Calculated properties

r²SCAN predicts that Ba<sub>6</sub>N<sub>2</sub>BiAs (Fm-3m, no. 225) has a density of 5.730 g/cm³, a mean distance to the closest neighbouring atom of 2.967 Å, a cell length a of 10.96 Å, a Bi–neighbour distance averaged over the 12 closest atoms of 3.875 Å and an As–neighbour distance averaged over the 12 closest atoms of 3.875 Å. GGA-PBEsol gives the (10-10) surface of TaMo<sub>3</sub>N<sub>4</sub> (P-3m1, no. 164) (7.4 Å slab) a density of states within about 0.2 eV of the Fermi energy of 0.566 states/eV per atom.